When Ti8Sn (space group #139) is calculated with DFT (PBEsol), the N(E) within ~0.2 eV of EF is 1.261 states/eV per atom.

We ran HSE06 hybrid DFT on Sc3Rh2Pt (space group P4/mmm) (-3% biaxial strain in the (001) plane, other dimensions held) (remark: doubtful: the k-mesh, or the interpolation on it, may be too coarse) and found that its N(E) within ~0.2 eV of EF is 0.358 states/eV per atom, its E(ε) − E(0) is 37.32 meV/atom and its average in-plane normal stress (+ tensile, − compressive) is -12.48 GPa.

When platinum monosulfide (space group #216) is calculated with GFN1-xTB (tight binding), the N(E) within ~0.2 eV of EF is 1.069 states/eV per atom, the Fermi-surface average of vF is 4.840 10⁵ m/s and the relative energy E_rel (reference: P42/mmc structure) is 633.4 meV/atom.

When V6Zn2N (space group #123) (lattice fixed to that of Ni6Zn2N) is calculated with optB86b-vdW, the N(E) within ~0.2 eV of EF is 0.764 states/eV per atom.

We ran DFT (PBEsol) on Pt3Cu5 (space group #99) and found that its N(E) within ~0.2 eV of EF is 0.562 states/eV per atom.

We ran SCAN+rVV10 on Hf2ZrSe4Te2 (space group #164) (+1% equibiaxial strain in (0001)) and found that its N(E) within ~0.2 eV of EF is 0.116 states/eV per atom, its E(ε) − E(0) is 1.523 meV/atom and its average in-plane normal stress (+ tensile, − compressive) is 0.979 GPa.

We ran DFT (PBEsol) on Ti4VC2N3 (space group #160) and found that its N(E) within ~0.2 eV of EF is 0.343 states/eV per atom.

We ran HSE06 hybrid DFT on Ti2ZnGa3 (space group Cmmm) (-0.5% uniaxial strain along [100]) and found that its N(E) within ~0.2 eV of EF is 0.307 states/eV per atom.

We ran MS2 on CaAg2 (space group #191) and found that its N(E) within ~0.2 eV of EF is 0.363 states/eV per atom and its Fermi-surface average of vF is 8.551 10⁵ m/s.

When MoAg (space group #51) is calculated with DFT (PBEsol), the N(E) within ~0.2 eV of EF is 0.819 states/eV per atom and the Fermi-surface average of vF is 3.854 10⁵ m/s.

We ran optB88-vdW on Hg7In (space group #225) and found that its N(E) within ~0.2 eV of EF is 0.203 states/eV per atom.

We ran DFT-LDA on MgTiRh4Zn2 (space group P4/mmm) (+1.2% shear strain between [100] and [001]) and found that its N(E) within ~0.2 eV of EF is 0.383 states/eV per atom.

When Sc2FeRu3C2P2 (space group #8) (+1.6% equibiaxial strain in (100)) is calculated with r2SCAN meta-GGA, the N(E) within ~0.2 eV of EF is 0.375 states/eV per atom, the E(ε) − E(0) is 5.571 meV/atom and the average in-plane normal stress (+ tensile, − compressive) is 4.302 GPa.

When Fe2Pd2Ni3 (space group #12) is calculated with r2SCAN meta-GGA, the N(E) within ~0.2 eV of EF is 0.818 states/eV per atom, the electron spin polarization in an energy window around EF is -69.27 % and the largest atomic spin magnetic moment is 3.118 μB.

We ran HSE06 hybrid DFT on PtAg2Au2 (space group #8) and found that its N(E) within ~0.2 eV of EF is 0.248 states/eV per atom.

When V3Mo2 (space group #166) (+3% uniaxial deformation along [11-20], cell otherwise fixed) is calculated with r2SCAN meta-GGA, the N(E) within ~0.2 eV of EF is 0.926 states/eV per atom, the E(ε) − E(0) is 11.41 meV/atom and the axial stress under uniaxial loading (tensile positive) is 8.009 GPa.